Calculated properties

Crystal & Case & Method & Remark & Result \\
\hline
amorphous phase of In-Ga-Zn-O with 2:3:1 cation stoichiometry & Ga atom (neighbours O at 1.85, 1.87, 2.15 and 2.16 Å; H at 1.58 Å; nearest metal In at 3.29 Å; 1.58 Å from the defect) at an O vacancy holding two H (charge +2; as one H on metal and a hydroxyl; the missing O was bonded to 2 In and 2 Ga; nearest metals Ga at 1.9 Å, Ga at 2.4 Å, In at 2.5 Å, In at 3.0 Å and In at 3.4 Å) & r2SCAN & such values missed their lab check; a learned potential made the glass; the sign means little, as η is near 1 & ⁷¹Ga quadrupole coupling constant (C_Q) 27.6 MHz; quadrupolar asymmetry parameter ηQ 0.99 \\
GaAs(110), clean surface & band of the Ga-O stretch of O bonded to Ga and Mo (mixed with the skeletal bend at Mo bonded to As, Cl and two O; skeletal bend at Ga bonded to three As and O; one mode per cell) at the reacting site after the step MoO2Cl2 → MoO2Cl* + Cl*, cell area 1.4 nm² & r2SCAN+rVV10 & the product may have lower forms & harmonic vibrational wavenumber ν̃ 328 cm⁻¹ \\
β-Si3N4(0001) with surface densities of 6.0 nm⁻² for NH2 and 6.0 nm⁻² for NH & band of the antisymmetric N-H stretch of weakly hydrogen-bonded NH2 bonded to Hf and Si (one mode per cell) at the reacting site before the step N-HfCl3* + N2H4 → N-HfCl2(NHNH2)* + HCl (earlier: HfCl4 binds at N-H and loses Cl as HCl), cell area 1.5 nm² & rev-vdW-DF2 & such values missed their lab check in r2SCAN+rVV10 & harmonic vibrational wavenumber ν̃ 3447 cm⁻¹ \\
amorphous oxide of In and Zn in the atomic ratio 1:5 & O atom (bonded to 2 In and 2 Zn; 2.75 Å from the defect) at an O vacancy holding one H (charge -1; as H on metal; the missing O was bonded to 1 In and 3 Zn; nearest metals Zn at 1.9 Å, Zn at 2.0 Å, Zn at 2.1 Å, In at 2.6 Å and Zn at 3.1 Å) & LAK on r2SCAN geometries & such values missed their lab check; a learned potential made the glass; metals trap two of the electrons, and in HSE06 such forms are almost never as stable as charge +1 & ¹⁷O C_Q 1.67 MHz \\